DFT results

| Crystal | Symmetry | Case | Functional | Remark | Result |
|---|---|---|---|---|---|
| HfO2:(In,Ta) in the polar Pca2₁ phase, on 3.12% and 3.12% of cation sites respectively | - | stress-free, one quasi-random Hf30InTaO64 cell, uniform polarization reversal through the tetragonal structure | r2SCAN+rVV10 | - | mean anion displacement relative to the cations 0.571 angstrom; path-averaged effective charge of an anion -1.95 e |
| amorphous InGaZnO4 | - | O atom (neighbours Ga at 1.86 Å (which has 5 O), Ga at 1.88 Å (4 O), In at 2.31 Å (4 O), In at 2.42 Å (6 O); 3.77 Å from the defect) at an O vacancy (charge 0; the missing O was bonded to 3 In and 1 Zn; nearest metals In at 1.7 Å, Zn at 1.7 Å, In at 2.3 Å, In at 2.6 Å and Ga at 3.6 Å) | DFT-r2SCAN | such values missed their lab check; a learned potential made the glass | NQCC C_Q for ¹⁷O -1.50 MHz; electric field gradient asymmetry parameter 0.83 |
| Rh bulk crystal | Fm-3m | etch reaction Rh(s) + 2 HCl(g) + 2 PMe3(g) → RhCl2(PMe3)2(g) + H2(g) | rev-vdW-DF2//r2SCAN+rVV10 | only r2SCAN+rVV10 has a lab check's verdict | overall reaction energy per atom removed -1.35 eV |
| Ru at the Σ5 (310)[001] symmetric tilt grain boundary in bcc Mo | - | one solute atom per 0.78 nm² | RPBE | only its sign in r2SCAN was checked against measurements | Δ(2γ_int) per solute atom in the Rice-Wang model, solute at its most stable site on either fracture surface (negative = embrittling) -0.28 eV |
| OH adsorbate on β-phase Si3N4(0001) with 6.0 F and 6.0 NH per nm² | - | coverage 0.67 per nm², intact | r2SCAN+rVV10 | the gap nearly closes, so it's sensitive to the cell and method; a bond of the surface opens | shortest bond from adsorbate O to surface Si 1.63 angstrom; shortest H···F hydrogen-bond distance (adsorbate O-H donor) 1.85 angstrom; largest adsorption-induced change in O-H bond length 0.001 angstrom |
| amorphous Al2O3 with 7.2×10¹⁴ OH/cm² | - | reaction O-H* + BuCN → O-(BuCN·H)* (BuCN = pentanenitrile), 1.11 nm² cell, gas at 10 Pa | transition-state theory on rev-vdW-DF2//r2SCAN+rVV10 | this method missed its lab check on sticking probabilities; a higher saddle may lie on the way; one patch of a glass that a learned potential made; the product can fall back, so it assumes a further step that takes 1 s; the slab has a lower form | log10 of net reaction events per site per second at 150 °C, disregarding competing reactions -8.1; log10 of net reaction events per site per second at 250 °C, disregarding competing reactions -9.3; log10 of net reaction events per site per second at 350 °C, disregarding competing reactions -10.2; log10 of net reaction events per site per second at 450 °C, disregarding competing reactions -10.8 |
| gaseous TaCl4(OMe)⁻ | - | doublet, anion of: tetrachloro(methoxo)tantalum | ωB97X-D3(BJ) | - | Ta partial atomic charge (Hirshfeld) 0.47 e; least positive Hirshfeld partial charge among the chlorine atoms -0.36 e; maximum Hirshfeld atomic charge q_max(Cl) -0.29 e; q_Hirshfeld(OMe) -0.19 e; Hirshfeld spin population on the Ta atom 0.79; least positive Hirshfeld spin population of any chlorine atom 0.05 |
| Mo vacancy in a stack of amorphous Al2O3 between Mo(110) electrodes with 6.2 more O per nm² | - | in the electrode's outer plane at interface 1, at a site bonded to 6 Mo + 3 O, 8.9×10¹³ per cm² | DFT-HSE06 | one site in one model; a hybrid's energy for a metal is a doubtful reference; not checked against measurements | formation energy at the electrode's Fermi level (against bcc Mo) 1.37 eV |
| C2H4* dissociation to CH2CH* + H* at the (110) surface of tungsten | - | - | RPBE//rev-vdW-DF2 | not checked against measurements | reaction energy relative to isolated adsorbed species, without coadsorbate interactions -0.62 eV |
| aqueous conversion of [Ni(C2H7NO)(H2O)4]²⁺ (octahedral, triplet, ligand bound by 1 alcohol OH and 1 amine N, protonated at coordinated alcohol O) to [Ni(C2H7NO)(H2O)5]²⁺ (octahedral, triplet, ligand bound by 1 amine N, protonated at alcohol O) | - | balanced by liquid water; ligand, in any protonation state: ethanolamine | ωB97M-V/SMD//B3LYP-D4 with 12 explicit outer waters and a learned potential's vibrations | not checked against measurements; unsure by about 10 kJ/mol | standard Gibbs energy change at 25 °C 23.0 kJ/mol |
| monoclinic ZrO2 | P2_1/c, No. 14 | pair made of substitutional Cl on the O site and F in an interstitial position (Cl_O–F_i), charge 0, on the O site with 3 Zr at 2.05 to 2.16 Å, atom: F with 3 Zr at 2.19 to 2.51 Å, 6 O at 2.30 to 2.80 Å and 1 Cl at 2.54 Å, part of the defect | DFT-r2SCAN | - | F Bader charge q (ground state) -0.81 e |
| a-In–Ga–Zn–O with cation ratio In:Ga:Zn = 3:1:2 | - | Zn atom (bonded to 4 O; 3.64 Å from the defect) at an O vacancy holding two H (charge 0; as two H on metals; the missing O was bonded to 4 In; nearest metals In at 1.9 Å, In at 2.2 Å, In at 2.4 Å, In at 2.4 Å and Ga at 3.4 Å) | DFT-r2SCAN | not checked against measurements; a learned potential made the glass; with the core hole its sign may differ | initial-state Zn 1s binding energy relative to the average for zinc in the defect-free film 0.10 eV; initial-state Zn 1s core-level binding energy shift relative to the same atom in the defect-free structure 0.04 eV |